First-principles data

Crystal; Symmetry; System; Functional; Remark; Result; lab value
tungsten trioxide (WO3); Pbcm, orthorhombic; N on the O site (N_O) (site 1 of 3), 1 of 24 replaced; r2SCAN+rVV10; -; "theoretical largest energy gap near the Fermi level 0.728 eV; theoretical gap between the highest occupied and lowest unoccupied levels 0.728 eV"; undoped WO3 (P21/c): band gap 2.6 eV (bulk)
ordered In0.25Al0.75P; P-4m2, tetragonal; neutral P self-interstitial (P_i), cell size N_atoms = 64; TM; -; "theoretical largest energy gap near the Fermi level 1.173 eV; theoretical gap between the highest occupied and lowest unoccupied levels 0.000 eV"; -
Cl1 H2 Li1 O1; Pmma, orthorhombic; N on the O site (N_O), 1 of 8 replaced; DFT-HSE06; doubtful; theoretical largest energy gap near the Fermi level 3.552 eV; -
Al1 B1 Ga1 P3; Cm, monoclinic; -; BLYP; -; "theoretical largest energy gap near the Fermi level 1.072 eV; theoretical gap between the highest occupied and lowest unoccupied levels 1.072 eV"; -
Al1 As1 In1 P1; Pmm2, orthorhombic; neutral As-on-In antisite defect (As_In) (next to 2 As and 2 P), cell size N_atoms = 32; DFT-PBEsol; -; "theoretical largest energy gap near the Fermi level 0.232 eV; theoretical gap between the highest occupied and lowest unoccupied levels 0.232 eV"; -
B1 F3 Na2 O4 S1; P-1, triclinic; N on the O site (N_O) (site 2 of 4), 12.5% N doping; TASK; -; "theoretical largest energy gap near the Fermi level 6.299 eV; theoretical gap between the highest occupied and lowest unoccupied levels 1.961 eV"; -
C-type yttrium oxide; -; -; vdW-DF-cx; -; "theoretical largest energy gap near the Fermi level 4.115 eV; theoretical gap between the highest occupied and lowest unoccupied levels 4.115 eV"; band gap 5.6 eV (cubic)
ordered GaAs0.25Sb0.75; Cm, monoclinic; -; evGW0@r2SCAN; -; "theoretical largest energy gap near the Fermi level 0.705 eV; theoretical gap between the highest occupied and lowest unoccupied levels 0.705 eV"; GaAs0.25Sb0.75 (alloy, F-43m): band gap 0.68 eV (polycrystal, 300 K, optical)
K2NiF4-type dicalcium silicate; -; Au on the Si site (Au_Si), 1 of 5 replaced; RS-DDH; doubtful; theoretical largest energy gap near the Fermi level 3.101 eV; -
As2 Fr2 Ge1; C2/c, monoclinic; -; DFT-HSE06; -; "theoretical largest energy gap near the Fermi level 1.265 eV; theoretical gap between the highest occupied and lowest unoccupied levels 1.265 eV"; -
Ge2 N8 Si3 Sn1; R3m, rhombohedral; neutral Si vacancy defect (Vac_Si), cell size N_atoms = 28; DFT-HSE06; -; "theoretical largest energy gap near the Fermi level 2.425 eV; theoretical gap between the highest occupied and lowest unoccupied levels 0.000 eV"; -
As1 Ga1 In2 P2; Cm, monoclinic; Hg on the In site (Hg_In) (next to 1 As and 3 P), 1 of 12 replaced; DFT-HSE06; -; "theoretical largest energy gap near the Fermi level 1.008 eV; theoretical gap between the highest occupied and lowest unoccupied levels 0.000 eV"; -
O5 Se2 Tl2; P1, triclinic; neutral Tl vacancy defect (Vac_Tl) (5-fold site), cell size N_atoms = 27; DFT-HSE06; -; "theoretical largest energy gap near the Fermi level 2.812 eV; theoretical gap between the highest occupied and lowest unoccupied levels 1.171 eV; M_tot per cell 1 μ_B; maximum local spin moment 0.261 μ_B"; -
Mg3Cd3Zn2O8 (magnesium cadmium zinc oxide); C2/m, monoclinic; -; TM; -; "theoretical largest energy gap near the Fermi level 1.141 eV; theoretical gap between the highest occupied and lowest unoccupied levels 1.141 eV"; -
Pb2Cd5Te7 (lead cadmium telluride); P1, triclinic; -; DFT-HSE06; -; "theoretical largest energy gap near the Fermi level 1.538 eV; theoretical gap between the highest occupied and lowest unoccupied levels 1.538 eV"; -
zirconium germanate (ZrGeO4); C2/c, monoclinic; Ta on the Zr site (Ta_Zr), 1 of 4 replaced; PBE0; -; "theoretical largest energy gap near the Fermi level 3.677 eV; theoretical gap between the highest occupied and lowest unoccupied levels 2.570 eV; M_tot per cell 1 μ_B; maximum local spin moment 0.769 μ_B"; -